DFT results

formula  space group  system  method  remark  result
amorphous indium gallium oxide with an atomic In:Ga ratio of 3:1  -  Ga atom (bonded to 4 O; 2.89 Å from the defect) at an O vacancy (charge 0; the missing O was bonded to 4 In; nearest metals In at 1.7 Å, In at 2.3 Å, In at 2.6 Å, In at 2.7 Å and Ga at 2.9 Å)  HSE06 on r2SCAN geometries  such values missed their lab check; a learned potential made the glass; it may ionize in a larger cell  quadrupole coupling C_Q of ⁷¹Ga 22.3 MHz
layered hexagonal AlN alloyed with Be and Ge (16.7% and 16.7% of the cation sublattice, respectively), flat layers imposed  -  stress-free, one quasi-random Al32Be8Ge8N48 cell  DFT-PBEsol  not checked against measurements  energy relative to the wurtzite phase 291.2 meV per formula unit
TiO2(001) (anatase, hydroxylated, terminal OH at 4.7 nm⁻²)  -  surface Ti atom (bonded to 5 O, and to N of the adsorbate; 1.6 Å below the adsorbate-free surface's top heavy atom; one of 2 alike) beside intact adsorbed N2H4, coverage 0.78 per nm²  r2SCAN on r2SCAN+rVV10 geometries  the real surface's full reconstruction is left out  Bader charge of Ti (ground state) 2.30 e; Bader charge of Ti (with the core hole, counting its charge) 2.09 e
Ti(OiPr)4 adsorbed on Ge(100)-(2×1), with one Cl on each dimer atom  -  coverage 0.39 per nm², intact  r2SCAN+rVV10  -  deformation energy of the surface 0.01 eV; deformation energy of the adsorbate 0.05 eV; interaction energy of the deformed adsorbate and surface -0.83 eV; nonlocal dispersion term of the adsorption energy -0.54 eV
dissociation of adsorbed Al(C2H5)F into adsorbed Al(C2H5) and F on the Al/Ru-terminated RuAl(110) surface  -  -  r2SCAN+rVV10//rev-vdW-DF2  the same calculation in rev-vdW-DF2 missed its lab check; the slab's lower magnetic state isn't used; the top lies below the separated reactants or products  activation barrier from the adsorbed reactant 0.57 eV
zinc-blende GaAs  -  Se_{As}–V_{As} center, net spin 1 μB at charge +1 and 0 μB at charge 0  DFT-r2SCAN  one charge is never the lowest (negative U); this method missed its lab check  transition level above valence band (+1/0) 0.19 eV; transition level below conduction band (+1/0) 0.77 eV
amorphous InGa3Zn2O8 capped with amorphous Al2O3  -  Zn atom (bonded to 5 O at 1.99 to 2.19 Å; 1.2 Å from the defect's centre; 0.9 Å into the amorphous InGa3Zn2O8 from the interface) at a Ga vacancy with added H (charge 0; 1.5 Å into the amorphous InGa3Zn2O8 from the interface) in a stack  PBEsol ΔSCF on HSE06 geometries  atoms' shifts narrowly missed their lab check; one small model of the interface; includes a wider rearrangement of the stack; atoms move off their sites  core-level Zn 2p binding-energy shift (relative to the same atom without the defect) -0.27 eV; initial-state part of the Zn 2p shift (relative to the same atom without the defect) -0.46 eV; final-state (screening) part of the Zn 2p shift (relative to the same atom without the defect) 0.19 eV
Ni_1 on Al(100)  -  -  transition-state theory on PBEsol  the same calculation in r2SCAN+rVV10 missed its lab check on barriers; the adatom is metastable, as it's lower once it enters or rearranges the surface; the prefactor is assumed, and may be tenfold off  rate per path of hopping in the easiest direction (25 °C) 1.7e+06 s⁻¹; rate per path of hopping in the easiest direction (100 °C) 4.3e+07 s⁻¹; rate per path of hopping in the easiest direction (250 °C) 1.9e+09 s⁻¹; rate per path of hopping in the easiest direction (400 °C) 1.7e+10 s⁻¹
amorphous indium zinc oxide with an atomic In:Zn ratio of 1:3  -  O atom (bonded to 3 In and 1 Zn; 2.72 Å from the defect) at an O vacancy holding one H (charge -1; as H on metal; the missing O was bonded to 1 In and 3 Zn; nearest metals Zn at 1.3 Å, In at 2.0 Å, Zn at 2.1 Å, Zn at 2.3 Å and Zn at 3.1 Å)  HSE06 on r2SCAN geometries  such values missed their lab check; a learned potential made the glass; it may ionize in a larger cell; metals trap two of the electrons, and in HSE06 such forms are almost never as stable as charge +1  quadrupole coupling C_Q of ¹⁷O 1.74 MHz
β-ZrF4(100) plus one ZrF4 formula unit  -  reaction Zr* + 4 F* + HBr(g) → ZrF3Br(g) + HF(g) at the added Zr atom (originally bonded to 6 F), 1.54 nm² cell  r2SCAN+rVV10  this method missed its lab check on which materials etch  overall reaction energy per atom removed 2.21 eV
H-terminated Si(111) (one H per surface Si) after addition of 2.6 HCl per nm²  -  recoil ejection of Cl from the surface, kick along the outward normal to the Cl atom, which has 1 Cl-Si bond to the surface and is outermost, 1.15 nm² cell at 0 K, one trajectory after a recoil of 3.997 eV, the departing fragment being the kicked atoms with any ligands that hung on them, less any that have broken away  r2SCAN molecular dynamics  -  magnetic moment within the departing fragment's atomic spheres (at 281.07 fs) 0.10 μB
Zr substituting for one Si atom at a depth of 5.1 Å in Si-terminated PtSi(011)  -  axes b < a < c  rev-vdW-DF2  this method missed its lab check on pure metals  substitution energy (Zr taken from solid Zr, Si returned to solid Si) 0.31 eV
reaction Ni(CH2CHCH2)2* → Ni(CH2CHCH2)* + CH2CHCH2* on Si-terminated NiSi2(111) precovered with 5.2 CH2CHCH2 per nm²  -  1.15 nm² cell  optB88-vdW//rev-vdW-DF2  the same calculation in rev-vdW-DF2 missed its lab check on clean surfaces' barriers; the layer has a lower arrangement that the search missed; the layer rearranges into a higher form than its reference, and a lower one may exist; the search may have missed a lower arrangement of the layer; any barrier to entering the layer is left out  energy of the transition state relative to the gas-phase reactant -0.08 eV
zinc-blende AlAs  F-43m  vacancy of Al next to interstitial H, in its lowest form at each charge  DFT-r2SCAN  the spin is unsure; not checked against measurements  transition level above valence band (0/-1) 0.53 eV; pressure coefficient of the transition level's height above the valence band (0/-1) -13 meV/GPa; pressure coefficient of the transition level's depth below the conduction band (0/-1) -7 meV/GPa
TaAl3  I4/mmm  D022 structure, in compression along [001], other stresses relaxed  DFT-r2SCAN  -  stiffness of the softest long-wavelength acoustic wave (at 12% compressive strain) 58.5 GPa
amorphous In-Ga-Zn oxide (In:Ga:Zn = 2:1:3)  -  Zn atom (bonded to 4 O at 1.99 to 2.10 Å), defect-free, quenched sample 6  HSE06 on r2SCAN geometries  such values missed their lab check; a learned potential made the glass  quadrupole coupling C_Q of ⁶⁷Zn -22.1 MHz
wurtzite CdSe (P63mc) with Al on 2.78% of the Cd sites (4.9×10²⁰ cm⁻³)  -  periodic array of neutral dopants, at the undoped r2SCAN+rVV10 lattice, no spin-orbit coupling  DFT-r2SCAN  not checked against measurements  Fermi level above the conduction band edge (undoped host with as many electrons in rigid bands) 1.096 eV; density of states at the Fermi level (undoped host with as many electrons in rigid bands) 1.1e+21 per eV per cm³
zinc-blende Si0.5Ge0.5  -  Sb_{Si}–F_{i} center, an ordered alloy, charge 0, Cs symmetry, further mode above the host's phonon bands: the only one calculated, largest on a Si with 4 Ge as neighbours  DFT-r2SCAN  the defect has a further local mode, which wasn't calculated  harmonic wavenumber 684 cm-1
initial complex formed between In(NH2)2Cl and NH3 in the gas phase before protolytic cleavage to In(NH2)3 and HCl  -  singlet  ωB97X-D3(BJ)  -  entropy at 298 K and 1 bar relative to the separated reactants -135.6 J/(mol K); total Hirshfeld charge on the first reactant's atoms -0.26 e
ferroelectric TaLiO3  No. 161  Ca_{Li} center  DFT-HSE06  -  distance from the Ca atom to its nearest neighbour, O (charge +1) 2.18 Å; displacement of the Ca atom from the lattice site (charge +1) 0.29 Å
bare β-Ga2O3(010)  -  ordered monolayer of the phosphonic acid C8H19O3P (R-PO(OH)2 → RPO3H* + H*, R = octyl, H* on a surface anion)  r2SCAN+rVV10 on rev-vdW-DF2 geometries  this kind of calculation missed its lab check; at one density or more, protons moved, so the layer isn't quite the equation's product; at one density or more, includes a rearrangement of the surface  packing density with the lowest energy per molecule (out of 1.46, 2.91 and 4.37) 1.46 molecules/nm²
amorphous In-Ga-Zn oxide (In:Ga:Zn = 1:1:4)  -  Zn atom (bonded to 5 O; 3.80 Å from the defect) at interstitial H (charge -1; as a hydroxyl; nearest metals Zn at 2.5 Å, Zn at 2.7 Å, Zn at 2.8 Å, Zn at 2.8 Å and Ga at 3.0 Å)  LAK on r2SCAN geometries  such values missed their lab check; a learned potential made the glass; metals trap two of the electrons, and in HSE06 such forms are almost never as stable as charge +1  quadrupole coupling C_Q of ⁶⁷Zn 27.7 MHz
amorphous indium zinc oxide with an atomic In:Zn ratio of 5:1  -  O atom (neighbours Zn at 2.00 Å (which has 4 O), In at 2.03 Å (5 O), In at 2.23 Å (6 O), In at 2.39 Å (6 O); 2.11 Å from the defect) at an O vacancy (charge +2; the missing O was bonded to 4 In; nearest metals In at 1.8 Å, In at 2.4 Å, In at 2.9 Å, In at 3.0 Å and Zn at 3.2 Å), 1 eV broadening, energy scale calibrated to ZnO's measured peak  r2SCAN with half a core hole  such values missed their lab check; a learned potential made the glass  onset of the O K-edge absorption (where the cross-section reaches 0.25 Mb) 531.26 eV; centroid of the O K-edge absorption (over 528 to 548 eV) 538.25 eV; peak energy of the O K-edge absorption (1st of 4 peaks) 533.4 eV; peak energy of the O K-edge absorption (2nd of 4 peaks) 537.5 eV; peak energy of the O K-edge absorption (3rd of 4 peaks) 539.9 eV; peak energy of the O K-edge absorption (4th of 4 peaks) 545.5 eV
Ge-doped Ir Σ5 (210)[001] symmetric tilt grain boundary (fcc)  -  one solute atom per 0.83 nm²  RPBE  only its sign in r2SCAN was checked against measurements; the fracture surfaces are metastable  Rice-Wang change in the work of separation per solute atom (negative if embrittling) (solute at its most stable site on either fracture surface) -1.32 eV
germanium dangling bond back-bonded to three oxygen atoms near the interface of GeO2 with Ge(001)  -  3.7 Å into the amorphous GeO2 from interface 2, total charge 0, reaction: Ge-H + HCl → Ge-Cl + H2  r2SCAN+rVV10 + transition-state theory with a kT/h prefactor  one path at one site in one model; an end point may not be fully relaxed; the reactants have a lower arrangement; not checked against measurements  log10 of the zero-point-corrected forward rate per second (at 125 °C) -15.6; log10 of the zero-point-corrected forward rate per second (at 400 °C) -3.7
TaSi2  P6222  free-standing 0.22 nm thick (0001) film, 1 atomic layer  RPBE on rescaled r2SCAN geometries  not checked against measurements; the relaxation wasn't fully converged  excess energy over the bulk crystal (0 K) 1.839 eV/atom; excess energy per nominal surface area (0 K) 2.19 J/m²
α-Al2O3  No. 167  W_{i} center, net spin 1 μB at charge +1 and 0 μB at charge 0  DFT-HSE06  such energies were too low in their lab check  vertical emission energy if radiative (electron capture at charge +1) 0.81 eV; vertical photoionization energy (electron release from charge 0) 3.00 eV; vertical emission energy if radiative (hole capture at charge 0) 5.12 eV; vertical photoionization energy (hole release from charge +1) 7.30 eV
zircon (ZrSiO4)  -  V_{O}–H_{i} center, charge 0, spin 1/2, about Cs symmetry, nucleus: O with 1 Si at 1.62 Å and 2 Zr at 2.12 to 2.25 Å, 4.42 Å from the atom with the most spin, mean of 2 alike  r2SCAN on HSE06 geometries  this charge is never the stable one  net spin on the atom (in its Voronoi cell) 0.012 electrons
(0001) face of beta-Si3N4 carrying 6.0 NH2 sites and 6.0 NH sites per nm²  -  band of the scissor of NH2 bonded to Si (one mode per cell) at the reacting site before the step N-H* + SiCl4 → N-SiCl3* + HCl, 1.5 nm² cell  DFT-PBEsol  not checked against measurements; rough, from few k-points  infrared intensity (per cell, summed over both in-plane directions) 6.0 km/mol
reaction of MoO(CH3O)Cl3 with CH3OH to form MoO(CH3O)2Cl2 and HCl in the gas phase  -  -  ωB97X-D3(BJ)  -  Mo-O distance (new bond in the first product) 1.84 Å; Mo-O Mayer bond order (new bond in the first product) 1.08; Hirshfeld charge on the Mo in the first product 0.90 e; H-Cl distance (new bond in the second product) 1.28 Å; H-Cl Mayer bond order (new bond in the second product) 0.99
alpha-MoO3  Pnma  Se on O's site, on the 4c site with 1 Mo neighbours at a mean 1.67 Å, in the growth that favours it most, with chemical potentials relative to the elements of 0 eV for Se and -1.59 eV for O  r2SCAN+rVV10 with HSE06 band edges  not checked against measurements  formation energy with Fermi level at valence band top (charge +4) -5.59 eV; formation energy with Fermi level at valence band top (charge +3) -3.92 eV; formation energy with Fermi level at valence band top (charge +2) -2.33 eV; formation energy with Fermi level at valence band top (charge +1) -0.19 eV; formation energy with Fermi level in mid gap 0.91 eV
amorphous multicomponent oxide with In, Ga and Zn cations in a mole ratio of 1:4:1  -  O atom (bonded to 1 In, 2 Ga and 1 Zn; to 1 In and 2 Ga without the defect; 2.96 Å from the defect) at an O vacancy holding one H (charge +1; as H on metal; the missing O was bonded to 2 Ga and 1 Zn; nearest metals Zn at 1.6 Å, Ga at 1.7 Å, Ga at 3.1 Å, Ga at 3.1 Å and Ga at 3.3 Å)  DFT-r2SCAN  such values missed their lab check; a learned potential made the glass  quadrupole coupling C_Q of ¹⁷O 4.65 MHz; field-gradient asymmetry η 0.11